When a sheet of WReS4 (+2% biaxial strain in its plane) is calculated with GGA-PBE, the work function Φ is 4.23 eV.

When a sheet of ZrTe5 (+0.75% biaxial strain in its plane) is calculated with GGA-PBEsol, the work function Φ is 4.51 eV.

When a sheet of sodium fluoride NaF₂ is calculated with GGA-PBEsol, the work function Φ is 6.36 eV.

When a sheet of TiPtSe₂Te₂ (uniaxial strain εxx = +1%, x ∥ shortest lattice vector) is calculated with DFT-LDA (remark: doubtful), the work function Φ is 4.54 eV.

When a sheet of I is calculated with MS2, the work function Φ is 5.24 eV.

When a sheet of copper oxide CuO is calculated with DFT-LDA, the work function Φ is 5.59 eV.

We ran HSE on a sheet of SnSTe (remark: doubtful: this k-mesh is coarse for a metal) and found that its work function Φ is 4.93 eV.

We ran GGA-PBE on a sheet of ZrSeTe (uniaxial strain of +1.6% in the sheet plane, transverse to the shortest primitive vector) (remark: doubtful) and found that its work function Φ is 4.93 eV.